Simulation summary

Crystal	Space group	Case	Method	Remark	Result
Sc3SnN2	#194	neutral Sn interstitial, 36-atom cell, chemical potentials of the pure elements	LDA	doubtful: it includes the strain energy of another functional's geometry	defect formation energy 4.8 eV
Zr3TaPt2Ge4	#8	-	r²SCAN	-	mean distance from Zr to its 8 nearest neighbours 2.904 Å; mean distance from Ta to its 8 nearest neighbours 2.855 Å
La4YSe5	I4/m	-	HSE	doubtful: it includes the strain energy of another functional's geometry	energy of formation -2.1 eV per atom
SrVO3	P21/m	(010) surface, 5.9 Å film	r2SCAN+D3(BJ)-ATM	-	surface energy 0.9 J/m²
Ag6SiSO8	#141	Se substituting for Ag (5-fold site), 1 out of 12	GGA-PBEsol	-	net spin moment of the cell 0.996 μB; largest spin moment on one atom 0.212 μB
CoPd3Ni3	#160	-	EAM (force field)	-	bulk modulus 157 GPa
CuGaAl	#129	(100) surface, 22.4-Å-thick slab	r²SCAN	-	surface energy 1.3 J/m²
Rb2CoSe2	#72	Fe substituting for Co, 1 out of 6	r2SCAN+rVV10	not the ground state	net spin moment of the cell 19 μB; largest spin moment on one atom 3.519 μB
Ba2As	Pnma	neutral Ba vacancy (9-fold site), 24-atom cell, As-rich	LDA	doubtful: it includes the strain energy of another functional's geometry	defect formation energy -0.4 eV
LuScC3N6	#146	-	TASK	doubtful	mean electron mass 1.24 electron masses
VNiSi	#156	In substituting for Si (next to 4 Ni), 1 out of 12	PET-OMat-S (machine-learned potential)	-	substitution energy 1.5 eV
ScCr2AlS6	#146	Ga substituting for Al, 1 out of 4	TPSSh	-	calculated widest gap near the Fermi level 1.452 eV; calculated gap between filled and empty levels 1.452 eV; net spin moment of the cell 24 μB; largest spin moment on one atom 2.999 μB
Mg3CdZn3O7	#160	neutral Mg-on-Zn antisite defect (site 1 of 3), 42-atom cell, chemical potentials of the pure elements	MACE-MPA-0 (machine-learned potential)	-	defect formation energy -2.4 eV
Sc4AuSe3	#13	neutral H at an interstitial site, 32-atom cell, chemical potentials of the pure elements	vdW-DF2	doubtful: it includes the strain energy of another functional's geometry	defect formation energy 0.5 eV
NbPd4	#87	-	SevenNet-l3i5 (machine-learned potential)	-	bulk modulus 200 GPa
Zr2RhNi6	#12	(001) surface, 12.0-Å-thick slab	r²SCAN	-	mean distance to the nearest neighbour 2.452 Å; distance between the film's outermost nuclei 10.11 Å; shortest distance between two atoms 2.321 Å
BaYCo4P4	#123	(101) surface, 10.6-Å-thick slab	HSE	-	work function 4.6 eV
Pt2Pd8Sn	#12	(001) surface, 17.8-Å-thick slab	r²SCAN	-	work function 4.9 eV
Ta3W4Mo	#123	(110) surface, 11.3-Å-thick slab	r2SCAN+SOC	doubtful: it includes the strain energy of another functional's geometry	surface energy 3.2 J/m²
WCl3Br	Immm	-	MGGAC	-	calculated band gap 0.5 eV
Hf2AsP	#194	neutral As monovacancy, 32-atom cell, chemical potentials of the pure elements	HSE	doubtful: it includes the strain energy of another functional's geometry	defect formation energy 4.1 eV
ScSbTe	I4/mmm	neutral Sb vacancy, 30-atom cell, from the pure elements	PET-OMat-S (machine-learned potential)	-	defect formation energy 0.0 eV
Ti4PtZn	-	(101) film, about 9 Å thick, with Hf for the outermost Ti	GGA-PBEsol	-	mean distance to the nearest neighbour 2.694 Å; height between the outermost atoms 7.902 Å; distance from a replaced site to the nearest atom of the rest of the film 2.683 Å
MgHg3Zn2S6	#8	neutral S monovacancy (next to 3 Hg and 1 Zn), 36-atom cell, chemical potentials of the pure elements	PET-OMAD-S (machine-learned potential)	-	defect formation energy 1.6 eV
Ba3InS4Cl	I4/mcm	neutral In vacancy, 36-atom cell	GGA-PBEsol	-	net spin moment of the cell 1 μB; largest spin moment on one atom 0.403 μB
Zr5In	#65	(100) surface, 6.6-Å-thick slab	r²SCAN	-	density of states within about 0.2 eV of the Fermi level 1.287 states/eV per atom
Co4PdAl5	#123	(101) surface, 11.0-Å-thick slab	r²SCAN	-	surface energy 2.4 J/m²
CaY4Pt5	P4/mmm	(101) surface, 10.2 Å film	HSE	-	work function 3.6 eV
Ta3Nb2C2N3	P3m1	neutral C-on-N antisite (next to 6 Nb), 40-atom cell	LDA	-	density of states within about 0.4 eV of the Fermi level 0.476 states/eV per atom
Fe11Si	#65	(010) surface, 5.9-Å-thick slab	GGA-PBEsol	-	density of states within about 0.2 eV of the Fermi level 1.156 states/eV per atom; spin polarisation near the Fermi level -33.32 %; largest spin moment on one atom 2.563 μB
FeCo2NiPd	#2	-	GGA-PBEsol	-	density of states within about 0.4 eV of the Fermi level 1.064 states/eV per atom; spin polarisation near the Fermi level -55.67 %; largest spin moment on one atom 2.593 μB; energy of mixing from FeCo2Ni2 and FeCo2Pd2 in the C2/m structure 10.02 meV/atom
La3Si2C2	#139	(100) surface, 5.7-Å-thick slab	vdW-DF3-opt1	-	calculated band gap 0.0 eV